DFT results

compound, symmetry, method, theoretical blueshift of the absorption onset from the bandgap [eV], lowest photon energy with direct absorption coefficient α_dir ≥ 10 μm⁻¹ [eV], α at 589 nm (direct transitions only) [per μm], maximum theoretical PV efficiency for a 0.5-micrometer-thick absorber (direct absorption only) [%]
MgFe4(PO4)4, "P-1, no. 2", r²SCAN+U shifted to the HSE06 gap, 0.18, 4.02, 0.00, 3.3
Rb3LuP2, "Ibam, no. 72", r²SCAN+rVV10 shifted to the HSE06 gap, 0.87, 2.71, 0.054, 9.9
BaTh2S5, "P2_1/c, no. 14", r²SCAN+rVV10 shifted to the HSE06 gap, 0.60, 3.59, 0.00, 3.4
BiCo(PO4)2, "P-3m1, no. 164", r²SCAN+U shifted to the HSE06 gap, 0.09, 2.52, 0.00, 14.7
Na2PbCoO4, "I-4, no. 82", r²SCAN+U shifted to the HSE06 gap, 0.36, 2.39, 7.1, 20.2
Li2MnAlS4, P2/m, r²SCAN shifted to the HSE06 gap, 0.32, 0.99, 11, 17.5
In2BrCl, "Amm2, no. 38", r²SCAN+rVV10 shifted to the HSE06 gap, 0.57, 2.71, 4.3, 17.5
TlCu2NbS4, "Ama2, no. 40", r²SCAN shifted to the HSE06 gap, 0.18, 3.08, 0.00, 8.9
Al2CTe, I-42d, r²SCAN shifted to the HSE06 gap, 1.68, 3.58, 0.017, 2.3
SrAg2TiS4, "I222, no. 23", r²SCAN shifted to the HSE06 gap, 0.01, 2.26, 6.3, 30.5
CaAgBiSe3, "P2_1/m, no. 11", r²SCAN+rVV10 shifted to the HSE06 gap, 0.39, 2.57, 1.2, 17.6
Rb6OSe2, P-3m1, r²SCAN+rVV10 shifted to the HSE06 gap, 0.07, 3.67, 0.00, 7.3
KPdCl2F, P4/mmm, r²SCAN shifted to the HSE06 gap, 0.46, 2.46, 0.00, 11.0
CdGa2TeSe3, "P1, no. 1", r²SCAN+rVV10 shifted to the HSE06 gap, 0.13, 3.09, 0.00, 16.0
PbCdO3, "R-3, no. 148", r²SCAN shifted to the HSE06 gap, 0.60, 2.46, 6.1, 20.7
Ge7Si9, P1, r²SCAN shifted to the HSE06 gap, 1.33, 2.69, 0.40, 8.8